Calculated properties

Task: estimate the DD-PBE0 on HSE06 geometries result for a Fe-on-Ga substitution in InGaZnO4 in P2/m (Ga and Zn ordered in rows, charge +1, spin 2, about Cs symmetry, nucleus: O with 1 Fe at 1.83 Å and 2 Zn at 2.00 Å, 1.83 Å from the atom with the most spin).
Answer: isotropic part of the ¹⁷O hyperfine tensor -12.7 MHz, anisotropic ¹⁷O hyperfine coupling constant b (A∥ = a + 2b) 1.08 MHz and Voronoi atomic spin population ρ 0.157 electrons

Q: What does r²SCAN-D4//PBE0-D3(BJ) give for the gas-phase reaction Si(nBu)Cl3 → SiHCl3 + C4H8 (C4H8: 1-butene) (remark: not checked against measurements)?
A: The enthalpy of activation at 298 K (one step) is 299.0 kJ mol⁻¹.

Task: estimate the r²SCAN-D4/SMD//B3LYP-D4 result for the aqueous cleavage of the Si-Si bond of SiH2(SiH3)-SiH3 (a cluster model of silicon) by water (helped by H3PO4) (3 further explicit waters, etchant at 1 mol/L, direct path with no adduct) (remark: this method missed its lab check; the change with temperature is unreliable).
Answer: log10(k_Eyring/s⁻¹) per bond at 80 °C with 1 mol/L etchant -9.3 and log10(k_Eyring/s⁻¹) per bond at 160 °C with 1 mol/L etchant -6.9

Task: estimate the PBEsol result for Sn on the Si site at the Σ11 (113)[1-10] symmetric tilt grain boundary in fluorite CoSi2 (area per solute atom of 0.94 nm²) (remark: not checked against measurements; the fracture surfaces are metastable).
Answer: solute-induced change in the work of separation per solute atom in the Rice-Wang model, lowest-energy site on either fracture surface (negative = embrittling) -1.39 eV

Task: estimate the optB88-vdW//r²SCAN+rVV10 result for an inhibitor layer of trimethoxy(propyl)silane (bound by Si(nPr)(OMe)3 + H* → SiC5H13O2* + CH4O) on amorphous SiO2 with 4.1 OH per nm² (1.45 nm² cell) (remark: r2SCAN+rVV10 missed its lab check on layers' densities and losses; one patch of a glass that a learned potential made; the slab has a lower form; this layer may not form).
Answer: saturation packing density, limited by available sites or by a loss of over 0.6 eV in energy gain relative to the first molecule 2.8 molecules per nm²

Task: estimate the RPBE on r²SCAN+rVV10 geometries result for a wurtzite Al0.67Sc0.33N(0001) film sandwiched between V-terminated VN(111) electrodes under short-circuit conditions (ferroelectric: 8 cation layers, single domain, ordering: zigzag minority-cation chains, electrodes: rock-salt VN strained to the ferroelectric, interfaces: abrupt) (remark: the same calculation in r2SCAN+rVV10 missed its lab check; an electrode reconstructed; includes any change in the interface's bonding).
Answer: electron barrier change ΔΦn upon polarization switching (away from the electrode minus toward it) -0.73 eV

Task: estimate the HSE06 result for a Ni-on-Si substitution in sinoite (Si2N2O) (lowest formation energy configuration for each q) (remark: the supercell may bias an open shell's anisotropy; not checked against measurements).
Answer: P_min (q = -2, EF at VBM), lowest principal value of the elastic dipole tensor Pij (P > 0 for expansion) 8.5 eV, intermediate principal value of the elastic dipole tensor (positive = expansive) for charge state -2, Fermi level at the VBM 11.8 eV and elastic dipole tensor, max. principal value (q = -2, EF at VBM, > 0 for expansion) 19.2 eV

Q: What does r²SCAN on HSE06 geometries give for Sc in an interstitial position in Si (charge +2, spin 1/2, about C3v symmetry, nucleus: Si with 4 Si at 2.36 Å, 4.53 Å from the atom with the most spin, mean of 3 alike) (remark: the isotropic part lacks core polarization)?
A: The ²⁹Si isotropic hyperfine coupling constant is -20.2 MHz and the anisotropic ²⁹Si hyperfine constant b (A∥ = a + 2b) is -0.39 MHz.

Task: estimate the r²SCAN on HSE06 geometries result for Cu on C's site in C in Fd-3m (charge -2, spin 1/2, about Cs symmetry).
Answer: net spin magnetization summed over all C sites 0.64 electrons and net spin magnetization summed over all Cu sites 0.36 electrons

Q: What does ωB97M(2)//PBE0-D3(BJ) give for the gas-phase reaction InH2(NEt2) → InH(NEt2) + H (remark: not checked against measurements)?
A: The reaction enthalpy for bond cleavage at 298 K is 300.9 kJ mol⁻¹.

Q: What does HSE06 give for Cd on B's site in free-standing monolayer h-BN (remark: the electrons may not be bound; the conduction band edge is a weakly bound state; such values missed their lab check)?
A: The (1−/2−) double acceptor level below the conduction band is -0.96 eV.

Task: estimate the r²SCAN+rVV10 result for the 2×1-reconstructed Si0.5Ge0.5(100) surface, one H per dimer atom, after 6.5 H per square nanometre are replaced by I (1.23 nm² surface cell) (remark: one random arrangement of the alloy; this method missed its lab check on level shifts).
Answer: highest occupied energy level in the top half of the slab with respect to vacuum -5.56 eV and LUMO level of the upper half of the slab relative to vacuum -4.38 eV

Q: What does optB88-vdW//rev-vdW-DF2 give for CFO adsorbed on Rh(111) (remark: the same calculation in rev-vdW-DF2 missed its lab check)?
A: The E_f (vs. H2O(g), CH4(g), HF(g), H2(g)) is 1.47 eV.

Task: estimate the r²SCAN+rVV10 result for an intralayer S interstitial in free-standing monolayer Janus 2H-WSSe (remark: the same atoms are lower as another defect; such values missed their lab check).
Answer: (0/1−) acceptor level above the valence band 2.16 eV, (0/1−) acceptor level below the conduction band -0.31 eV, CTL (0/-1) w.r.t. vacuum -3.50 eV, (1−/2−) double acceptor level above the valence band 2.33 eV, (1−/2−) double acceptor level below the conduction band -0.48 eV and CTL (-1/-2) w.r.t. vacuum -3.34 eV

Q: What does RPBE give for antisite vanadium on the Al sublattice in Al3V in I4/mmm (Al sublattice 4d, Strukturbericht D0_22) (remark: it's magnetic in only some functionals)?
A: The V defect site moment along the supercell's total magnetic moment is 0.00 Bohr magnetons.

Q: What does PBE0-D3(BJ)//ωB97X-D3(BJ) give for gaseous RhCl2(NH2)⁻ (doublet, anion of: amidodichlororhodium)?
A: The electronic spin-state splitting E_quartet − E_doublet is 0.48 eV.

Task: estimate the r2SCAN result for a freestanding [100]-oriented nanowire, 0.46 nm in diameter, of WSi2 in I4/mmm (wire stoichiometry W2Si2, 4 atoms in the 1D unit cell) (remark: the relaxation wasn't fully converged; magnetic here, unlike the bulk, perhaps spuriously).
Answer: mean change in bond length after relaxation, relative to the as-cut structure 2.6 % and greatest width of the nanowire between atomic centres 3.4 Å

Q: What does r²SCAN-D4//ωB97X-D3(BJ) give for dissociative electron capture by GeH3(CF3) in the gas phase giving GeH3 + CF3⁻ (remark: not checked against measurements)?
A: The reaction threshold energy from thermochemistry at 0 K is 1.52 eV.

Task: estimate the r²SCAN+rVV10 result for P21/c HfO2 co-doped with 12.5% Gd and 6.25% Ce on the cation sublattice, charge-compensated by vacancies on 3.12% of O sites (σ = 0, single SQS configuration, Hf26Gd4Ce2O62).
Answer: effective coordination number of oxygen 3.3 and d_mean(O), bond length 2.144 Å

Q: What does rev-vdW-DF2 give for SiO adsorbed on an aluminum-terminated γ-TiAl(110) slab (remark: this method missed its lab check on binding energies; some starts fell apart, so it may be short-lived)?
A: The ΔG_ads (harmonic approximation, 200 °C, 10 Pa) is -1.80 eV, the ΔG_ads (harmonic approximation, 300 °C, 10 Pa) is -1.55 eV and the ΔG_ads (harmonic approximation, 400 °C, 10 Pa) is -1.30 eV.

Q: What does LAK on r²SCAN geometries give for SiGe (F-43m) with Sb on 1.56% of the Ge sites (3.7×10²⁰ cm⁻³) (ordered alloy, periodic array of neutral dopants, at the undoped r2SCAN lattice, no spin-orbit coupling) (remark: not checked against measurements)?
A: The Fermi level position above the CBM (pristine host, same electron density, compensating jellium) is 0.145 eV.

Task: estimate the PBEsol ΔSCF on r²SCAN+rVV10 geometries result for a surface Cu atom (bonded to 9 Cu, and to C of the adsorbate; 0.1 Å above the adsorbate-free surface's top heavy atom; one of 3 alike) beside reacted tricarbonyl(1,3-cyclohexadiene)ruthenium (split into C8H8O2Ru (on Cu) and CO (on Cu)) on pristine Cu(111) (surface coverage 1.14 nm⁻²) (remark: its lab check passed, but had no case like this; other products may be lower).
Answer: Cu 2p3/2 XPS peak position on a Fermi-referenced binding-energy scale calibrated with one measured line 933.02 eV and Cu 2p3/2 binding energy shift relative to the substrate peak 0.21 eV

Q: What does r²SCAN+rVV10 give for MeCHO adsorbed on bare Cu2O(111) (associative (non-dissociative) adsorption at 0.81 nm⁻²) (remark: distant slab atoms move, so it may depend on the cell's size; the surface is metastable, as it has a lower form)?
A: The shortest bond from adsorbate O to surface Cu is 1.87 Å, the largest change in C–O bond distance upon adsorption is 0.030 Å, the maximum change in C–C bond length upon adsorption is -0.020 Å and the largest change in C–H bond distance upon adsorption is -0.011 Å.

Q: What does r²SCAN ΔSCF on r²SCAN+rVV10 geometries give for a Cl atom (bonded to Ge of the surface; one of 2 alike) of reacted Cl2 (split into 2 × Cl (on Ge)) on bare Ge(100), with buckled dimers (p(2×2)) (coverage 0.78 per nm²) (remark: not checked against measurements; other products may be lower)?
A: The Cl 2p3/2 binding energy shift relative to Cl bonded to Cl in gas-phase Cl2 is -4.84 eV, the initial-state component of the Cl 2p3/2 binding-energy shift with respect to Cl bonded to one other Cl in the free Cl2 molecule is -2.02 eV and the final-state effect on the chlorine 2p3/2 core-level shift from chlorine bonded to another Cl atom in an isolated Cl2 molecule is -2.82 eV.

Q: What does PBE0-D3(BJ)//ωB97X-D3(BJ) give for the gas-phase dissociation In(OiPr)2 → In(OiPr) + OiPr (remark: not checked against measurements)?
A: The bond dissociation energy at 0 K is 1.21 eV.

Task: estimate the transition-state theory on rev-vdW-DF2//r²SCAN+rVV10 result for the reaction MoCl5 → MoCl4* + Cl* at a full inhibitor layer of (dimethylamino)trimethylsilane (bound by SiMe3(NMe2) + H* → SiC3H9* + C2H7N; 3.9 per nm²) on OH-terminated amorphous Ta2O5 (4.7 OH nm⁻²) (10 Pa gas pressure, 1.27 nm² cell) (remark: not checked against measurements; from a constrained structure, not a true saddle; includes a rearrangement of the surface; one patch of a glass that a learned potential made; the final products' energy is unknown; the slab has a lower form; with estimated vibrations).
Answer: lg(r_net / s⁻¹) per site, competing pathways excluded, T = 250 °C -29.1, lg(r_net / s⁻¹) per site, competing pathways excluded, T = 400 °C -22.6 and lg(r_net / s⁻¹) per site, competing pathways excluded, T = 550 °C -18.5

Q: What does r²SCAN on HSE06 geometries give for a defect pair of a vacancy on the N sublattice and a vacancy on the Si sublattice in β-Si3N4 in P63/m (S = 1/2 center of charge 0 and roughly Cs symmetry, on the N site coordinated by 3 Si at 1.73 Å on average)?
A: The net spin magnetization summed over all N sites is 0.99 electrons and the net spin magnetization summed over all Si sites is 0.01 electrons.

Task: estimate the HSE06-D3(BJ)//r²SCAN+rVV10 result for the reaction In* + Al(C2H5)3(g) → [1 Al in In's place]* + In(C2H5)3(g) at a top In atom (originally bonded to 5 O) on clean (111) surface of bixbyite In2O3 (1.78 nm² surface cell) (remark: not checked against measurements).
Answer: reaction energy ΔE of the surface conversion -1.60 eV

Task: estimate the HSE06 on r²SCAN geometries result for substitutional Cu solute on the Cd site at the (0001) deformation fault (I2) in CdS in P63mc (charge state -1) (remark: not checked against measurements).
Answer: dopant segregation energy at the site closest to the fault plane, taken from the side of the polar fault with the lower dopant energy, negative values meaning segregation is favored 0.025 eV and dopant segregation energy at the most favorable site near the fault, taken from the side of the polar fault with the lower dopant energy, negative values meaning segregation is favored 0.002 eV

Task: estimate the RPBE ΔSCF on r²SCAN+rVV10 geometries result for a C atom (bonded to H and 2 O, and to Mo of the surface) of intact adsorbed HCOOH on pristine Mo(110) (surface coverage 0.89 nm⁻²) (remark: not checked against measurements).
Answer: C 1s binding energy plus the adsorbate-free surface's work function, minus the 1s binding energy of C bonded to H and 2 O in gas-phase HCOOH -4.84 eV

Q: What does r2SCAN give for an O atom (bonded to 2 Ga and 1 Zn; 3.95 Å from the defect) at interstitial H (charge +1; as a hydroxyl; nearest metals Zn at 2.4 Å, Zn at 2.6 Å, In at 2.7 Å, In at 2.7 Å and In at 2.8 Å) in amorphous In-Ga-Zn oxide (In:Ga:Zn = 2:2:1) (remark: not checked against measurements; a learned potential made the glass; without the cell's charged background, about 0.2 eV higher per unit of positive charge; with the core hole its sign may differ)?
A: The O 1s XPS binding energy shift (initial-state approximation) referenced to the mean of all O sites in the defect-free film is -0.20 eV and the initial-state oxygen 1s core-electron binding energy minus that of the same atom without the defect is 0.19 eV.

Q: What does r2SCAN give for TiN in Fm-3m (in shear on (110) along [001], other stresses relaxed)?
A: The Cauchy shear stress τ under 1.4% shear deformation is 2.58 GPa, the Cauchy shear stress τ under 3.5% shear deformation is 6.41 GPa, the Cauchy shear stress τ under 7% shear deformation is 12.7 GPa, the Cauchy shear stress τ under 10.5% shear deformation is 19.0 GPa, the Cauchy shear stress τ under 14% shear deformation is 25.5 GPa and the Cauchy shear stress τ under 17.5% shear deformation is 32.2 GPa.